Simulation summary

Q: What does BLYP give for a Bi(Se) center in Y4SiAs2Se (I-4m2) (1 in every 8 substituted)?
A: The density of states within about 0.4 eV of the Fermi level is 0.252 states/eV per atom.

Task: estimate the r2SCAN result for a Br(C) center in AlNb2C MAX phase (1 in every 8 substituted).
Answer: density of states within about 0.4 eV of the Fermi level 0.370 states/eV per atom

Q: What does PBEsol give for Ga2AlPAs2 (C2/m)?
A: The density of states within about 0.4 eV of the Fermi level is 0.448 states/eV per atom, the shear modulus (Hill average) is 27.94 GPa, the Young's modulus (Hill average) is 75.76 GPa, the energy of mixing from Al3PAs2 and Ga3PAs2 in the Immm structure is 10.76 meV/atom, the Poisson's ratio (Hill average) is 0.356 and the longitudinal speed of sound in a polycrystal is 4.808 km/s.

Task: estimate the HSE06 result for an Ir(As)^{×} center in Ir6SrSiAs3 (P-6m2) (33-atom host supercell).
Answer: density of states within about 0.4 eV of the Fermi level 0.375 states/eV per atom

Task: estimate the HSE06 result for an Al(Ti)^{×} center (site 1 of 2) in AlCuTi6 (P-6m2) (24-atom host supercell).
Answer: density of states within about 0.4 eV of the Fermi level 0.856 states/eV per atom

Task: estimate the r2SCAN result for a V(Rh)^{×} center in Al3Rh (P42/mnm) (32-atom host supercell).
Answer: density of states within about 0.4 eV of the Fermi level 0.218 states/eV per atom

Q: What does optB86b-vdW give for Mn3WTi2 (P4/mmm) (remark: doubtful: the average over energy may be far from the value at the Fermi level itself, and can even change the other way)?
A: The density of states within about 0.4 eV of the Fermi level is 0.678 states/eV per atom.

Q: What does PBEsol give for a C(i)^{×} center in NbTi2C2N (I4mm) (30-atom host supercell)?
A: The density of states within about 0.4 eV of the Fermi level is 0.337 states/eV per atom.